Computed values

Q: What does r²SCAN give for a dilute Ru solute in rock-salt ZrN (Fm-3m) (remark: it replaces Zr)?
A: The solution energy E_sol at solute saturation is 2.43 eV and the solute-induced volume change is -3.7 Å³ per solute atom.

Q: What does r2SCAN+rVV10 give for the (001) surface plane of Tl6SCl4 (P4/mnc) (outermost layer a half-occupied layer of Cl, subsurface Tl)?
A: The isotropic surface stress f (tensile positive) is -0.2 N/m.

Task: estimate the r²SCAN result for the (010) surface of SrB2S4 (P21/c) (ending in S over B, from the bulk band edges).
Answer: electron affinity (EA) 2.62 eV

Q: What does HSE06 give for interstitial H in Cu3VSe4 (P-43m)?
A: The ε(+1/0) − Ev is 0.36 eV, the Ec − ε(+1/0) is 1.37 eV, the ε(0/-1) − Ev is 1.61 eV and the Ec − ε(0/-1) is 0.12 eV.